Calculations on the reaction [C2H3O2]* + Ru(tmm)(CO)3 → [C2H3O2]Ru(tmm)(CO)2* + CO (Ru(tmm)(CO)3 = tricarbonyl(trimethylenemethane)ruthenium) at a full inhibitor layer of acetic acid (bound by AcOH + OH* → C2H3O2* + H2O; 3.4 per nm²) on amorphous SiO2 film surface with an areal OH density of 4.1/nm² (1.45 nm² slab cell, gas phase at 10 Pa) with transition-state theory on optB88-vdW//r²SCAN+rVV10 (remark: not checked against measurements; an unconfirmed saddle; one patch of a glass that a learned potential made; the slab has a lower form; with estimated vibrations) yield an activation energy for reaction out of the adsorbed state from the Arrhenius equation at 250 °C of 1.75 eV, a decadic logarithm of the rate coefficient in s⁻¹ for reaction out of the adsorbed state at 250 °C of -4.9, a log10 of the rate constant of the reverse reaction in s⁻¹ at 250 °C of 7.8 and a lg of the reactive collision probability at the surface at 250 °C of -15.9.
Calculations on the reaction 1/2 Br2(g) → Br(surface) on initially bare Ge(100), with buckled dimers (p(2×2)), after adsorbing 6.3 Br per nm² (1.28 nm² cell) with r²SCAN+rVV10 (remark: this method missed its lab check on metals) yield a mean reaction energy between zero coverage and this coverage of -1.99 eV and a mean energy change of the reaction on going from 4.7 nm⁻² to this coverage of -2.08 eV.
Calculations on a surface Ir atom (bonded to O and 9 Ir, and to In of the adsorbate; 1.2 Å below the adsorbate-free surface's top heavy atom; one of 3 alike) beside intact adsorbed InMe3 on p(2×2)-O/Ir(111) (0.25 ML, fcc hollow) (coverage 0.98 × 10¹⁴ cm⁻²) with RPBE ΔSCF on r²SCAN+rVV10 geometries (remark: its lab check passed, but had no case like this; at best metastable, as a reacted form is lower) yield an Ir 4f7/2 BE (vs. EF, one-point calibration to experiment) of 60.70 eV and a ΔEB(Ir 4f7/2) relative to the substrate line of -0.11 eV.
Calculations on Cu(P(CH3)3)(acac)* → Cu(acac)* + P(CH3)3* on the Cu(111) surface (acac: acetylacetonate) with harmonic transition-state theory on optB88-vdW//rev-vdW-DF2 (remark: the same calculation in rev-vdW-DF2 missed its lab check on barriers) yield a log10 of the forward rate coefficient in s⁻¹ at 200 °C of 7.8, a log10 of the forward rate coefficient in s⁻¹ at 300 °C of 8.6, a log10 of the forward rate coefficient in s⁻¹ at 400 °C of 9.1, a log10 of the reverse rate constant in s⁻¹ at 300 °C, per site at unit coverages of 8.7 and a log10 of the probability of reaction per surface impingement from the gas at 300 °C of 0.0.
With rev-vdW-DF2, we obtain for the reaction SiHCl(a) → SiH(a) + Cl(a) on IrSi(011), Si termination, b < a < c axis convention (remark: this method missed its lab check; no saddle, as the path falls straight to the products) a barrier along the proposed path, relative to the adsorbed reactant of 0.27 eV.
With transition-state theory on r²SCAN+rVV10 (no better than guessing on published processes), we obtain for the initial uptake of dicarbonyl(methylcyclopentadienyl)(nitrosyl)molybdenum with no inhibitor on amorphous Si3N4 surface with 4.3 NH2 and 4.3 NH groups per nm², as against an amorphous SiO2 surface with 4.1 OH groups per nm² (precursor pressure of 10 Pa) (remark: this method missed its lab check on sticking probabilities; first steps on ideal surfaces, not a film's selectivity; one patch of a glass that a learned potential made; the slab has a lower form; this approach missed its lab check on selectivity) an orders of magnitude by which the uptake rate on Si3N4 exceeds that on SiO2 at 150 °C of 2.0, an orders of magnitude by which the uptake rate on Si3N4 exceeds that on SiO2 at 250 °C of 1.5 and an orders of magnitude by which the uptake rate on Si3N4 exceeds that on SiO2 at 350 °C of 1.2.
Calculations on the carbon self-interstitial paired with the oxygen interstitial (C_{i}–O_{i}) in 4H-SiC (minimum-energy configuration at every charge state) with r2SCAN (remark: not checked against measurements) yield an ε(+1/0) − Ev of 1.60 eV, a dε(+1/0)/dP, referenced to the VBM of -4 meV/GPa and a d(EC − ET)/dp, +1/0 level of 6 meV/GPa.
With a collision-limit estimate on ωB97M-V//PBE0-D3(BJ), we obtain for the gas-phase reaction Sn(allyl)2 → Sn(allyl) + allyl (remark: not checked against measurements) a log10 of an upper bound on the high-pressure rate constant in s⁻¹ at 200 °C of -0.9, a log10 of an upper bound on the high-pressure rate constant in s⁻¹ at 300 °C of 2.5 and a log10 of an upper bound on the high-pressure rate constant in s⁻¹ at 400 °C of 5.0.
Calculations on silicon incorporated on the hafnium sublattice paired with the copper interstitial (Si_{Hf}–Cu_{i}) in monoclinic HfO2 (minimum-energy configuration at every charge state) with HSE06 (remark: not checked against measurements) yield a relaxation volume ΔV_rel of the +3 charge state, Fermi energy at the valence band edge of 2.7 Å3, a relaxation volume of the defect with charge +3, electron chemical potential at the CBM of 2.8 Å3, a change in formation energy per unit tensile biaxial strain in the (001) plane for charge state +3 with the Fermi level at the valence band maximum of 119 meV/% and a formation energy change per unit tensile strain under [100] uniaxial stress, q = +3, EF at the valence band maximum of 76 meV/%.
Calculations on the decomposition of chemisorbed or physisorbed CH3C(CH2)NC to surface-bound CH2C(CH2)NC and H on Ni/Si-terminated NiSi(111) with harmonic transition-state theory on RPBE//rev-vdW-DF2 (remark: the surface itself rearranges; the barrier may be far too high, as the path may not begin at the reactant's lowest pose) yield a log10 of the forward rate coefficient in s⁻¹ at 200 °C of 0.2, a log10 of the forward rate coefficient in s⁻¹ at 300 °C of 2.5 and a log10 of the forward rate coefficient in s⁻¹ at 400 °C of 4.1.
With r²SCAN+rVV10, we obtain for wurtzite Al0.67Sc0.33N in which Ca replaces 12.5% of the cations and 4.17% of the N sites are left vacant for charge compensation (fully relaxed, single Al26Sc16Ca6N46 SQS) (remark: not checked against measurements) an a-axis lattice constant of 3.383 Å and a lattice constant c of 4.900 Å.
With RPBE//rev-vdW-DF2, we obtain for the reaction BH* → B* + H* on Rh(111) precovered with 13.9 F per nm² (1.01 nm² cell) (remark: an adsorbed atom has sunk below the surface; only an estimate, as no saddle converged) a reverse activation barrier from the separately adsorbed products of 0.83 eV.